monoclinic HfO₂ [P2₁/c, No. 14], O monovacancy (V(O)), charge -2, spin 1, on the O site with 4 Hf at a mean 2.20 Å, about C1 symmetry, nucleus: Hf with 6 O at 2.10 to 2.26 Å, with the most spin / PBEsol on HSE06 geometries (remark: hardly checked against measurements for such a metal; the ground state is unsure; the orbital term is left out, and may be large; the isotropic part lacks core polarization) / isotropic ¹⁷⁷Hf hyperfine coupling a 23.0 MHz / axial ¹⁷⁷Hf hyperfine coupling b (A∥ = a + 2b) -2.76 MHz